Computed values

WVN2 [P-3m1] was studied in SevenNet-0 (machine-learned potential), where its elastic constant C<sub>44</sub> equals 119.0 GPa, its Poisson's ratio (Voigt–Reuss–Hill average) equals 0.337, its aggregate compressional wave velocity V<sub>P</sub> equals 6.957 km s⁻¹, its transverse sound velocity v<sub>t</sub> of the polycrystalline aggregate equals 3.447 km s⁻¹ and its Debye temperature Θ<sub>D</sub> from the average sound velocity equals 543.8 K.
Sr<sub>3</sub>HfTiO<sub>7</sub> [I4mm] (+1.2% uniaxial strain along [100]) was studied in PBEsol, where its calculated band gap E<sub>g</sub> equals 1.82 eV.
Within PET-OMat-S (machine-learned potential), CoAl<sub>2</sub>Cu [P-6m2] (remark: without LO-TO splitting) is found to have a highest optical phonon frequency at Γ of 343 cm^-1.
Within r²SCAN, ordered Ba0.5Sr0.5HfO3 [No. 225] (under biaxial strain of +1% in the (111) plane) is found to have a calculated direct gap E<sub>g</sub>,dir of 4.013 eV.